Q: What does transition-state theory on HSE06-D3(BJ)//r²SCAN+rVV10 give for CF3C2H4SH adsorbed on methylated amorphous SiO2 with 2.8 Si-CH3/nm² and 1.4 OH/nm² (model of SiOCH) (cell footprint 1.45 nm²) (remark: not checked against measurements; one patch of a glass that a learned potential made; the slab may have a lower form)?
A: The Ea(molecular desorption, 250 °C) in the Arrhenius rate law is 0.62 eV, the log10 of the rate constant for non-dissociative desorption in s⁻¹ at 150 °C is 9.9, the log10 of the rate constant for non-dissociative desorption in s⁻¹ at 250 °C is 11.3, the log10 of the rate constant for non-dissociative desorption in s⁻¹ at 350 °C is 12.3 and the log10 of the rate constant for non-dissociative desorption in s⁻¹ at 450 °C is 12.9.

Task: estimate the transition-state theory on r²SCAN+rVV10 result for bis(cyclopentadienyl)nickel adsorbed on clean Ru(0001) (cell footprint 1.01 nm²) (remark: crowded by its periodic images; the adsorbed molecule has a nearly broken bond).
Answer: Ea(molecular desorption, 250 °C) in the Arrhenius rate law 4.04 eV, log10 of the prefactor of molecular desorption in s⁻¹ at 250 °C 18.6, log10 of the rate constant for non-dissociative desorption in s⁻¹ at 150 °C -29.5, log10 of the rate constant for non-dissociative desorption in s⁻¹ at 250 °C -20.2, log10 of the rate constant for non-dissociative desorption in s⁻¹ at 350 °C -14.0 and log10 of the rate constant for non-dissociative desorption in s⁻¹ at 450 °C -9.5

Task: estimate the transition-state theory on optB88-vdW//r²SCAN+rVV10 result for MoO2Cl2 adsorbed on a full inhibitor layer of thiophene (bound by thiophene → C4H3S* + ½ H2; 3.9 per nm²) on pristine (100) surface of TiN (cell footprint 1.78 nm²) (remark: not checked against measurements; its electronic state is in doubt; with estimated vibrations).
Answer: Ea(molecular desorption, 400 °C) in the Arrhenius rate law 1.53 eV, log10 of the rate constant for non-dissociative desorption in s⁻¹ at 250 °C 4.4, log10 of the rate constant for non-dissociative desorption in s⁻¹ at 400 °C 7.7 and log10 of the rate constant for non-dissociative desorption in s⁻¹ at 550 °C 9.7

Q: What does transition-state theory on optB88-vdW//r²SCAN+rVV10 give for (cyclopentadienyl)tris(dimethylamido)hafnium adsorbed on a full inhibitor layer of hexafluoroacetylacetone (enol) (bound by Hhfac + NH2* → C5HO2F6* + NH3; 1.7 per nm²), less one molecule per cell, on NH2/NH-terminated amorphous Si3N4 (4.3 NH2/nm², 4.3 NH/nm²) (cell footprint 1.16 nm²) (remark: not checked against measurements; one patch of a glass that a learned potential made; the slab has a lower form; with estimated vibrations)?
A: The Ea(molecular desorption, 250 °C) in the Arrhenius rate law is 1.29 eV, the log10 of the rate constant for non-dissociative desorption in s⁻¹ at 150 °C is 3.8, the log10 of the rate constant for non-dissociative desorption in s⁻¹ at 250 °C is 6.7 and the log10 of the rate constant for non-dissociative desorption in s⁻¹ at 350 °C is 8.7.

Task: estimate the transition-state theory on rev-vdW-DF2//r²SCAN+rVV10 result for HfCl4 adsorbed on a full inhibitor layer of butanethiol (bound by BuSH → C4H9* + S* + ½ H2; 2.7 per nm²) on bare W(110) (1.48 nm² cell) (remark: not checked against measurements; with estimated vibrations).
Answer: Ea(molecular desorption, 250 °C) in the Arrhenius rate law 0.41 eV, log10 of the rate constant for non-dissociative desorption in s⁻¹ at 150 °C 11.6 and log10 of the rate constant for non-dissociative desorption in s⁻¹ at 250 °C 12.6

Q: What does transition-state theory on ωB97M-V//r²SCAN+rVV10 give for H2O adsorbed on a full inhibitor layer of methanesulfonic acid (bound by MeSO3H + OH* → CH3SO3* + H2O; 4.2 per nm²) on OH-terminated amorphous HfO2 (6.7 OH nm⁻²) (cell footprint 1.19 nm²) (remark: r2SCAN+rVV10 missed its lab check on layers' densities and losses; one patch of a glass that a learned potential made)?
A: The Ea(molecular desorption, 250 °C) in the Arrhenius rate law is 0.91 eV, the log10 of the rate constant for non-dissociative desorption in s⁻¹ at 150 °C is 5.7, the log10 of the rate constant for non-dissociative desorption in s⁻¹ at 250 °C is 7.8, the log10 of the rate constant for non-dissociative desorption in s⁻¹ at 350 °C is 9.2 and the log10 of the rate constant for non-dissociative desorption in s⁻¹ at 450 °C is 10.2.